DFT results

When an O atom (bonded to 2 In and 2 Zn; 3.87 Å from the defect) at interstitial H (charge -1; as H on metal; nearest metals In at 1.9 Å, In at 2.5 Å, In at 2.5 Å, Zn at 2.5 Å and Ga at 2.7 Å) in amorphous indium gallium zinc oxide with an atomic ratio of In:Ga:Zn = 2:1:3 is calculated with DFT (r2SCAN) (remark: such values missed their lab check; a learned potential made the glass; usually not the lowest form at this charge), the ¹⁷O C_Q is -3.04 MHz and the asymmetry parameter η of the electric field gradient tensor is 0.87.
We ran RPBE on a single Ru adatom at an A step (with a square microfacet), with Co in every third site of its edge, of Ru(0001) (remark: the same calculation in r2SCAN+rVV10 missed its lab check on barriers; functionals disagree on its spin; the added element's arrangement is assumed) and found that its migration barrier on the upper terrace, by hopping is 0.665 eV, its migration barrier along the step bottom, by hopping is 1.253 eV, its hopping barrier for interlayer transport down the step, measured from the upper-edge site is 0.873 eV, its Ehrlich-Schwoebel (ES) barrier, hopping mechanism, as descent saddle minus terrace saddle is 0.402 eV, its exchange barrier for interlayer transport down the step, measured from the upper-edge site is 0.584 eV and its Ehrlich–Schwoebel barrier for exchange (step-descent saddle energy minus terrace saddle energy) is 0.113 eV.
We ran LAK on r²SCAN geometries on an O atom (bonded to 2 In and 2 Ga at 1.89 to 2.47 Å) in amorphous In-Ga-Zn oxide (In:Ga:Zn = 3:2:1) (defect-free, quenched sample 8) (remark: such values missed their lab check; a learned potential made the glass) and found that its ¹⁷O C_Q is 3.83 MHz.
We ran r²SCAN + T-matrix and Boltzmann transport on cobalt on the indium site in bixbyite In2O3 [Ia-3, #206] (In site (S6), charge +1, total moment 1 μB, without free-carrier scattering) (remark: this method missed its lab check on dopants that give free carriers; the defect's scattering is probably a little low; leaves out scattering by the defect's spin or reorientation; the change in the bonds probably reaches beyond the atoms calculated) and found that its critical defect density nc for a 10% loss of lattice thermal conductivity (LTC) at 300 K is 1.7e+20 cm⁻³.
When a surface W atom (bonded to 10 W, and to 3 C of the adsorbate; level with the adsorbate-free surface's top heavy atom) beside intact adsorbed ZrCp(NMe2)3 on adsorbate-free W (110) facet (adsorbed at a surface density of 0.88 × 10¹⁴ per cm²) is calculated with PBEsol ΔSCF on r²SCAN+rVV10 geometries (remark: its lab check passed, but had no case like this; partly dissociated, with a bond stretched by over 18%), the binding energy of the W 4f7/2 photoemission line (zero at the Fermi level, calibrated using one measured line) is 31.09 eV and the W 4f7/2 BE shift from the substrate signal is -0.30 eV.
When CHCCCHCHCC adsorbed on the Rh(100) surface is calculated with r²SCAN+rVV10//rev-vdW-DF2 (remark: the same calculation in rev-vdW-DF2 missed its lab check), the reaction energy of formation from gaseous CH4 and gaseous H2 is 7.58 eV.
We ran B3LYP-D4/C-PCM on the first TS of aqueous Si–O bond scission in the low-k OSG cluster model Si(CH3)(OH)2–OSiH3 by H3PO4 (1 further explicit water, etchant at 1 mol/L, associative path; at this point: Si-O forms and H transfer) and found that its Si–O(leaving group) distance is 1.786 Å, its abs(ν_imag) is 111 cm^-1, its forming Si–O bond distance is 2.434 Å and its entering group–reaction centre–leaving group angle is 170 deg.
We ran r²SCAN ΔSCF on r²SCAN+rVV10 geometries on a C atom (bonded to 2 H, C and Si) of intact adsorbed (3-aminopropyl)triethoxysilane on bare Cu(111) (coverage 0.67 per nm²) (remark: not checked against measurements) and found that its core-level C 1s binding-energy shift (relative to C bonded to 2 H, C and Si in gaseous APTES, after adding the adsorbate-free surface's work function) is -0.22 eV, its initial-state part of the C 1s shift (relative to C bonded to 2 H, C and Si in gaseous APTES, after adding the adsorbate-free surface's work function) is 1.36 eV and its final-state (screening) part of the C 1s shift (relative to C bonded to 2 H, C and Si in gaseous APTES, after adding the adsorbate-free surface's work function) is -1.58 eV.